DFT results

* Sr2Au5Ga3 [P-4m2]: r²SCAN mean Sr Bader volume 18.8 Å^3, mean Au Bader volume 24.8 Å^3, mean Ga Bader volume 18.7 Å^3
* Rb2SrSnO4 [I-4]: r²SCAN mean Rb Bader volume 27.7 Å^3, mean Sr Bader volume 19.8 Å^3, mean Sn Bader volume 14.8 Å^3, mean O Bader volume 20.7 Å^3
* LaSeS [I4/mmm]: r²SCAN mean La Bader volume 20.3 Å^3, mean Se Bader volume 24.6 Å^3, mean S Bader volume 27.7 Å^3
* Na2TiO3 [C2/c]: r²SCAN mean Na Bader volume 8.5 Å^3, mean Ti Bader volume 7.8 Å^3, mean O Bader volume 18.2 Å^3
* Sr2Ga3Al [Fmmm]: r²SCAN mean Sr Bader volume 21.2 Å^3, mean Ga Bader volume 31.5 Å^3, mean Al Bader volume 20.7 Å^3
* Ba8PdPt2In [P2/m]: r²SCAN mean Ba Bader volume 43.1 Å^3, mean Pd Bader volume 48.1 Å^3, mean Pt Bader volume 51.0 Å^3, mean In Bader volume 78.2 Å^3
* TbRh2B2C [I4/mmm]: r²SCAN mean Tb Bader volume 15.3 Å^3, mean Rh Bader volume 16.2 Å^3, mean B Bader volume 5.4 Å^3, mean C Bader volume 14.9 Å^3
* Au2SiTe3 [Imm2]: r²SCAN+rVV10 mean Au Bader volume 28.4 Å^3, mean Si Bader volume 18.9 Å^3, mean Te Bader volume 33.0 Å^3
* Hf5FeSb2 [I4/mcm]: r²SCAN mean Hf Bader volume 17.2 Å^3, mean Fe Bader volume 19.6 Å^3, mean Sb Bader volume 29.2 Å^3
* CoBiAs [P2_1/c]: r²SCAN mean Co Bader volume 12.4 Å^3, mean Bi Bader volume 24.2 Å^3, mean As Bader volume 19.9 Å^3
* GaPu3S6 [Cmc2_1]: r²SCAN mean Ga Bader volume 12.9 Å^3, mean Pu Bader volume 20.7 Å^3, mean S Bader volume 28.0 Å^3
* Cs2PbCl6 (cesium hexachloroplumbate(IV)) [Fm-3m]: r²SCAN+rVV10 mean Cs Bader volume 36.3 Å^3, mean Pb Bader volume 16.1 Å^3, mean Cl Bader volume 31.5 Å^3
* In2GaF5 [I4mm]: r²SCAN+rVV10 mean In Bader volume 29.6 Å^3, mean Ga Bader volume 7.8 Å^3, mean F Bader volume 15.7 Å^3
* CaPt2Sn2 [P2_1/m]: r²SCAN mean Ca Bader volume 14.9 Å^3, mean Pt Bader volume 27.3 Å^3, mean Sn Bader volume 21.4 Å^3
* KCdZnBr5 [C2/c]: r²SCAN+rVV10 mean K Bader volume 22.4 Å^3, mean Cd Bader volume 17.3 Å^3, mean Zn Bader volume 13.8 Å^3, mean Br Bader volume 38.6 Å^3
* RaPb3O4 [P-62c]: r²SCAN mean Ra Bader volume 28.6 Å^3, mean Pb Bader volume 28.7 Å^3, mean O Bader volume 15.1 Å^3